1. N dangling bond (backed by two Si) near the interface of SiO2 on Si3N4 (model 2), a-Si₃N₄ side of interface 2, d = 1.2 Å: TASK (remark: one site in one model; the same calculation in HSE06 missed its lab check) effective correlation energy U_eff at charge state 0 1.74 eV
2. nitrogen substituting for oxygen in amorphous indium gallium zinc oxide (In:Ga:Zn = 4:1:1), O site, first-shell In at 2.14, 2.18, 2.24 and 2.40 Å in the undefected cell: DD-PBE0 (remark: a learned potential made the glass; not checked against measurements, and a related check on crystals missed; a single hole may be bound too weakly; one site in one model) U_eff 0.03 eV
3. interstitial O₂ in amorphous InGaZnO_x (In:Ga:Zn = 2:1:1), at a site beside a void where it rests at charge 0 as a triplet O2 molecule, with O bonded to In at 2.54 Å, In at 2.57 Å, and O bonded to no metal: DD-PBE0 (remark: a learned potential made the glass; not checked against measurements, and a related check on crystals missed; one site in one model; includes a lasting rearrangement of the glass) U_eff 0.20 eV
4. oxygen vacancy (V_O) close to the interface between amorphous ZrO₂ and amorphous Al₂O₃, within a-ZrO₂, 1.8 Å beyond interface 1, first shell of 4 Zr: HISS (remark: one site in one model; a lower structure may be missing; the same calculation in HSE06 missed its lab check) effective correlation energy U_eff at charge state +1 0.18 eV
5. O interstitial in amorphous In-Zn-O (In:Zn = 1:3), where, in charge state 0, a peroxide bond joins an O lying 1.95 Å from Zn and 2.21 Å from In to an O lying 1.95 and 2.06 Å from two Zn atoms: HSE (remark: a learned potential made the glass; not checked against measurements, and a related check on crystals missed; a single hole may be bound too weakly; one site in one model; includes a lasting rearrangement of the glass) U_eff -1.60 eV
6. substitutional nitrogen impurity (N_O) in amorphous InGaZnO₄, O site, original bond lengths 1.92 Å (Ga) and 1.94, 1.99, 2.06 Å (Zn): HISS (remark: a learned potential made the glass; not checked against measurements, and a related check on crystals missed; a single hole may be bound too weakly; one site in one model) U_eff -0.47 eV
7. N on O's site in amorphous In-Ga oxide (In:Ga = 1:2), at an O site originally bonded to Ga at 1.93 Å, Ga at 1.95 Å, Ga at 1.97 Å, In at 2.15 Å: DD-PBE0 (remark: a learned potential made the glass; not checked against measurements, and a related check on crystals missed; a single hole may be bound too weakly; one site in one model; may include the glass's own relaxation; includes a lasting rearrangement of the glass) U_eff 0.20 eV
8. O vacancy near the interface of orthorhombic Hf₀.₅Zr₀.₅O₂(100) on amorphous SiO₂, site bonded to 2 Hf and 1 Zr, 5.7 Å on the orthorhombic Hf₀.₅Zr₀.₅O₂ side of interface 2: TASK (remark: one site in one model; a nearby site is lower; a lower state of another sort isn't counted; the same calculation in HSE06 missed its lab check) effective correlation energy U_eff at charge state 0 1.04 eV
9. an O vacancy near the interface of amorphous SiO2 on amorphous InGaZnO4, 1.3 Å into the amorphous InGaZnO4 from interface 1, at a site bonded to 1 Ga + 2 In: HISS (remark: one site in one model; not converged with the cell's size; a lower structure may be missing; the same calculation in HSE06 missed its lab check) effective correlation energy U_eff at charge state +1 -1.37 eV
10. an interstitial O2 molecule in amorphous In-Ga oxide (In:Ga = 1:1), mean over sites beside voids: HISS (remark: a learned potential made the glass; not checked against measurements, and a related check on crystals missed) U_eff 0.33 eV
11. vacant N site near the interface of Si₃N₄ on both polar faces of GaN, GaN(0001̄)/a-Si₃N₄, N face, interface 2, 4.0 Å into a-Si₃N₄, site coordinated by 3 Si: HSE (remark: one site in one model; not converged with the cell's size; this method missed its lab check) effective correlation energy U_eff at charge state +2 -1.21 eV
12. self-trapped-hole peroxide state (q = +2) in a-In-Ga-Zn-O with In:Ga:Zn = 3:2:1, on atoms within a few Å of an O site at the top of the valence band, originally bonded to Zn at 1.90 Å, Ga at 1.90 Å, Zn at 1.97 Å, In at 2.18 Å: r²SCAN (remark: a learned potential made the glass; not checked against measurements, and a related check on crystals missed; a single hole may be bound too weakly; one site in one model; includes a lasting rearrangement of the glass; the holes would rather be in the valence band) U_eff 0.18 eV
13. interstitial H atom near the interface of a Si₄O₅N₂ layer on Si(001), 0.5 Å into the Si from interface 2, bonded to 1 N at charge +1, bonded to 1 Si at charge -1: TASK (remark: one site in one model; its depth differs with its charge; the same calculation in HSE06 missed its lab check) effective correlation energy U_eff at charge state 0 -0.30 eV
14. a Si dangling bond (backed by three Si) near the interface of La-doped HfO2/SiO2 on Si(001), 0.7 Å into the Si from interface 1, the upper (001) face of Si against SiO2: r²SCAN (remark: one site in one model; the same calculation in HSE06 failed its lab check) effective correlation energy U_eff at charge state 0 0.74 eV
15. nitrogen substituting for oxygen in amorphous indium gallium zinc oxide (In:Ga:Zn = 1:3:2), at an O site with original bond lengths of 1.86, 1.87 and 2.19 Å (Ga–O) and 2.30 Å (In–O): r²SCAN (remark: a learned potential made the glass; not checked against measurements, and a related check on crystals missed; a single hole may be bound too weakly; one site in one model; includes a lasting rearrangement of the glass) U_eff -0.39 eV
16. O vacancy near the interface of an amorphous HfO₂ layer on a WSe₂ monolayer, within a-HfO₂, 4.2 Å beyond interface 2, first shell of 3 Hf: HISS (remark: one site in one model; a nearby site is lower; a lower state of another sort isn't counted; not converged with the cell's size; a lower structure may be missing; the same calculation in HSE06 missed its lab check) effective correlation energy U_eff at charge state +1 -0.78 eV